Compound  Symmetry  System  Theory  Free path beyond which half of the heat is carried at 300 K by the Boltzmann equation in r2SCAN, with one element's mass changed [nm]  Lattice thermal conductivity along a at 300 K by the Boltzmann equation in r2SCAN, with one element's mass changed [W/(m K)]  Lattice thermal conductivity along b at 300 K by the Boltzmann equation in r2SCAN, with one element's mass changed [W/(m K)]  Lattice thermal conductivity along c at 300 K by the Boltzmann equation in r2SCAN, with one element's mass changed [W/(m K)]
LaYB2O6  No. 14  temperature: 300, mass of: Y, mass: 175.0  Boltzmann equation in r2SCAN, with Y's mass set to 175  6.5  1.62  1.56  1.38